Calculated properties

Within rev-vdW-DF2, an adlayer of CH on Al-terminated γ-TiAl(110) (1.37 nm² cell) (remark: the surface itself rearranges) is found to have a φ (coverage 8.8 nm⁻²) of 3.54 eV.
A C atom (bonded to 3 H and C; one of 2 alike) of intact adsorbed acetone on adsorbate-free Rh (111) facet (surface coverage 1.01 nm⁻²) was studied in RPBE ΔSCF on r2SCAN+rVV10 geometries, where its Fermi-referenced C 1s XPS binding energy calibrated to a single measured peak equals 283.95 eV.
The initial uptake of tricarbonyl(trimethylenemethane)ruthenium after the inhibitor thiophene (100 Pa; a full layer wherever it stays) on clean TiN(100) vs. amorphous Si₃N₄ (4.3 NH₂/nm², 4.3 NH/nm²) (precursor pressure at the surface 10 Pa) was studied in transition-state theory on r2SCAN+rVV10 (no better than guessing on published processes) (remark: this method missed its lab check on sticking probabilities; first steps on ideal surfaces, not a film's selectivity; one patch of a glass that a learned potential made; the limits are for a further step that takes 1 s or no time; the slab has a lower form; this approach missed its lab check on selectivity), where its lower-bound log₁₀ uptake-rate ratio, TiN(100)/Si₃N₄, at 150 °C equals 9.4, its lower-bound log₁₀ uptake-rate ratio, TiN(100)/Si₃N₄, at 250 °C equals 5.3, its lower-bound log₁₀ uptake-rate ratio, TiN(100)/Si₃N₄, at 350 °C equals -7.1, its upper limit of log10 of the uptake rate on TiN(100) over that on Si₃N₄ at 150 °C equals 13.4, its upper limit of log10 of the uptake rate on TiN(100) over that on Si₃N₄ at 250 °C equals 13.8 and its upper limit of log10 of the uptake rate on TiN(100) over that on Si₃N₄ at 350 °C equals -3.0.
An In atom (neighbours O at 2.05, 2.07, 2.23 and 2.52 Å; nearest metal Ga at 2.96 Å; 2.4 Å from the defect) with the most spin in its sphere at an O vacancy holding one H (charge 0; as H on metal; the missing O was bonded to 2 In, 1 Ga and 1 Zn; nearest metals Ga at 1.9 Å, In at 2.4 Å, Zn at 2.5 Å, In at 2.6 Å and In at 3.6 Å) in a-InGaZnO (In:Ga:Zn = 3:2:1) was studied in r2SCAN (remark: a learned potential made the glass; it may ionize in a larger cell; this form is never the stable one in HSE06), where its local s spin magnetization inside the PAW sphere equals 0.162 electrons, its p component of the local spin magnetization in the PAW sphere equals 0.100 electrons and its spin-up minus spin-down d occupation in the atom's PAW sphere equals 0.001 electrons.
Within PBE0-D3(BJ), gaseous Zr(NMe2) (remark: a ground state's spin is unsure) is found to have a d(Zr-N), centre to ligand of 1.971 Å, an IAO atomic charge at the Zr center of 0.18 e and a q_Bader(Zr), central atom of 0.53 e.
H atom transfer from adsorbed CHC to the Al-terminated θ-CuAl₂(001) surface, leaving C2* was studied in optB88-vdW//rev-vdW-DF2 (remark: not checked against measurements; the surface itself rearranges), where its energy of reaction with all species adsorbed separately equals 0.25 eV.
Within RPBE on r2SCAN+rVV10 geometries, a shorted capacitor of polar (Pca21) Hf0.5Zr0.5O2 (001) between Mo(110) electrodes (8 cation planes thick, ordered alloy, bcc Mo strained to fit the film, single domain, polarization counted from cubic fluorite, with Si in place of all the outermost cations at its top interface, at the bottom electrode) (remark: the same calculation in r2SCAN+rVV10 missed its lab check; an interface reacted; includes any change in the interface's bonding) is found to have an n-type SBH difference between polarization states (away from minus toward the electrode) of 0.05 eV.
CH₂CHCH on the mixed aluminum/rhodium-terminated RhAl (110) surface was studied in rev-vdW-DF2, where its total net Bader charge summed over the adsorbate atoms equals -0.89 e, its work function shift on adsorption at 1 adsorbate per 1.01 nm² equals -0.51 eV and its highest unscaled harmonic adsorbate frequency ω_max equals 3018 1/cm.
SnO₂:Cl (P42/mnm, 1.04% of O sites, [Cl] = 5.7×10²⁰ cm⁻³) (ordered neutral dopants, lattice constants fixed at pristine r2SCAN values, dopant site symmetry mm2, SOC neglected) was studied in r2SCAN (remark: not checked against measurements; another form is close in energy, and other methods may prefer it), where its E_F relative to the CB edge equals 0.891 eV.
Within HSE06 on r2SCAN geometries, an O atom (bonded to 3 In at 2.06 to 2.23 Å) in amorphous ternary oxide containing indium and gallium in a mole ratio of 2 to 1 (undefected host, quenched structure no. 1) (remark: such values missed their lab check; a learned potential made the glass) is found to have a ¹⁷O quadrupolar coupling constant C_Q of -3.19 MHz.
the reaction AlH(N(CH3)2)2* → Al(N(CH3)2)2* + H* on Al/Ni-terminated NiAl(110) was studied in rev-vdW-DF2, where its d(Al–H) at the transition state for the bond being cleaved equals 2.52 Å, its abs(ν_imag) at the TS, rigid slab equals 545 1/cm, its net adsorbate charge at the transition state from Bader analysis equals 0.01 e and its ZPVE correction to the forward barrier height equals -0.10 eV.
Within ωB97M(2)//PBE0-D3(BJ), the gas-phase reaction TaF5(NH3) → TaF5 + NH3 (remark: not checked against measurements) is found to have a bond dissociation enthalpy (BDE) at 298 K of 131.2 kJ mol⁻¹.